Calculated properties

gallium nitride (GaN), F_i–Li_Ga, charge -2, spin 1/2, about Cs symmetry, nucleus: Li with 1 F at 1.76 Å and 3 N at 2.01 to 2.06 Å, part of the defect, 2.87 Å from the atom with the most spin by HSE06 → smallest-magnitude principal value of the ⁷Li hyperfine tensor 1.64 MHz, intermediate-magnitude principal value of the ⁷Li hyperfine tensor -1.99 MHz, ⁷Li A-tensor eigenvalue with the largest absolute value -2.64 MHz
monoclinic gallium oxide, N_O–Li_Ga, charge +1, spin 1, on the Ga site with 4 O at a mean 1.84 Å and the O site with 3 Ga at a mean 1.91 Å, about C1 symmetry, nucleus: Li with 3 O at 1.76 to 1.92 Å and 1 N at 2.36 Å, part of the defect, 2.36 Å from the atom with the most spin by HSE06 → smallest-magnitude principal value of the ⁷Li hyperfine tensor -0.18 MHz, intermediate-magnitude principal value of the ⁷Li hyperfine tensor -1.05 MHz, ⁷Li A-tensor eigenvalue with the largest absolute value 5.44 MHz